DFT results

DFT (r2SCAN) predicts that the Cl6K2Pu(001) surface (space group C2/m, No. 12) (film thickness 12.0 Å) has a net magnetization of 0.44 μB per atom.
hybrid DFT (HSE06) gives a neutral Pt vacancy (next to 4 In and 8 Pt) in WPt6In (space group P4/mmm) (32-atom cell) a DOS within ~0.4 eV of E_F of 0.479 states/eV per atom.
DFT (r2SCAN) gives a F atom occupying a H lattice site in a sheet of ClHLu (substituted fraction x = 1/8) (remark: doubtful) a work function φ of 3.20 eV.
DFT (r2SCAN) gives a Pd atom occupying an Ag lattice site (site 2 of 5) in Ag10LaSr (space group Pmmm, No. 47) (substituted fraction x = 1/20) a DOS within ~0.4 eV of E_F of 0.462 states/eV per atom.
DFT (r2SCAN) gives the IO5Sr2(100) surface (space group C2, No. 5) (film thickness 4.5 Å) an average distance from each atom to its closest neighbor of 2.052 angstrom, a slab thickness between the outermost nuclei of 3.497 angstrom and a minimum nearest-neighbour distance of 1.872 angstrom.
hybrid DFT (HSE06) gives a (010) thin film of Al2O7Si2 (about 12 Å thick, orientation given in the ordered crystal's axes, with indium in place of the outermost aluminum) an electron affinity (EA) of 2.78 eV.
DFT (r2SCAN) predicts that AlO4W (space group Pmmm, No. 47) has a DOS within ~0.4 eV of E_F of 0.192 states/eV per atom.
PET-OMat-S (machine-learned potential) gives a neutral H monovacancy (site 1 of 2) in BrH4ILi2O2 (space group Pmm2, No. 25) (40-site supercell, all Δμ = 0 relative to the elemental phases) an E_f of 1.89 eV.
hybrid DFT (HSE06) gives Ge3Si5Ta2Ti6 (space group Pm, No. 6) a DOS within ~0.4 eV of E_F of 0.405 states/eV per atom.
DFT (r2SCAN) predicts that the neutral H interstitial in Cu3Pd7 (space group C2/m, No. 12) (Pd-rich environment, 30 atoms per supercell) has an E_f of -0.01 eV.
DFT (r2SCAN) gives Cl6InRbSn (space group P312, No. 149) an a of 7.087 angstrom, a length of lattice vector c of 7.015 angstrom, a crystal density of 2.894 g/cm3, an average distance from each atom to its closest neighbor of 2.660 angstrom and a minimum nearest-neighbour distance of 2.539 angstrom.
DFT (PBEsol) predicts that IrLa3Pt2 (space group C2/m, No. 12) has a DOS within ~0.4 eV of E_F of 0.589 states/eV per atom.